Calculated properties

compound; system; functional; remark; average ICOHP of the Br-Hf bonds for added Br coordinated to 1 Hf [eV]; mean Br-Hf bond order (ICOBI) for added Br bonded to 1 Hf
hydroxyl-terminated monoclinic-phase HfO2(001) carrying 7.6 bridging OH groups per nm², after 3.8 OH groups per nm² were each replaced by one Br; 1.05 nm² slab cell; r²SCAN+rVV10; from a provisional projection; -3.51; 0.64